When P21/m TiS3(001) on P-3m1 Cs2PtC2(10-10) is calculated with r2SCAN+rVV10, the work of separation is 0.416 J/m², the shortest distance across is 3.48 Å and the interface dipole is 2.97 eV.
We ran r2SCAN+rVV10 on Cu(100) [Fm$\bar{3}$m]/Bi$_{2}$SiO$_{5}$(100) [Cmc2$_{1}$] (remark: this method failed a lab check: work of separation) and found that its work of separation is 1.26 J/m².
We ran r2SCAN+rVV10 on Pd(111)/Ga$_{2}$O$_{3}$(01$\bar{1}$2) (corundum type) (remark: this method failed a lab check: a work of adhesion's change between two substrates) and found that its work of separation is 1.61 J/m², its work of adhesion (at most twice the metal's surface energy) is 1.61 J/m² and its contact angle is 98.4 degrees.
We ran r2SCAN+rVV10 on AlInN$_{2}$(110) [Pmc2$_{1}$] [wurtzite (10-10)]/BiOI(001) [P4/nmm] and found that its work of separation is 0.369 J/m², its shortest distance across is 3.09 Å and its interface dipole is 0.445 eV.
We ran r2SCAN+rVV10 on Li(110) [Im$\bar{3}$m]/ZrTe(10$\bar{1}$0) [P$\bar{6}$m2], coincidence cell 4 and found that its work of separation is 1.23 J/m², its shortest distance across is 2.63 Å and its contact potential is -1.30 eV.
When ZnGeO$_{3}$(0001) [R$\bar{3}$]/Ga$_{2}$O$_{3}$(0001) [R$\bar{3}$c] is calculated with r2SCAN+rVV10, the work of separation is 2.04 J/m², the shortest distance across is 2.14 Å and the interface dipole is -0.568 eV.
When InN(11$\bar{2}$0) [P6$_{3}$mc]/InGaN$_{2}$(100) [Pmc2$_{1}$] [wurtzite (11-20)] is calculated with r2SCAN+rVV10, the work of separation is 3.76 J/m², the shortest distance across is 1.95 Å and the interface dipole is -0.862 eV.
We ran r2SCAN+rVV10 on BiF$_{3}$(101) [Pnma]/SrF$_{2}$(111) [Fm$\bar{3}$m] and found that its work of separation is 0.846 J/m², its shortest distance across is 2.31 Å and its interface dipole is 1.12 eV.
When AlInP$_{2}$(100) [P$\bar{4}$m2] [zincblende (110)]/MgMoO$_{4}$(110) [C2/m] is calculated with r2SCAN+rVV10, the work of separation is 0.718 J/m², the shortest distance across is 1.79 Å and the interface dipole is 1.72 eV.
When P2/c GdTaO4(010) on Fd-3m Si(110), fit 2 is calculated with r2SCAN+rVV10, the work of separation is 1.10 J/m², the shortest distance across is 1.73 Å and the interface dipole is -1.50 eV.
We ran r2SCAN+rVV10 on Co$_{2}$MnSi(111) [Fm$\bar{3}$m]/Co(111) [Fm$\bar{3}$m] and found that its work of separation is 4.52 J/m², its shortest distance across is 2.20 Å and its contact potential is -1.58 eV.
When AgAlTe$_{2}$(101) [I$\bar{4}$2d]/SnO$_{2}$(110) [P4$_{2}$/mnm] is calculated with r2SCAN+rVV10, the work of separation is 1.31 J/m², the shortest distance across is 1.84 Å and the interface dipole is -0.308 eV.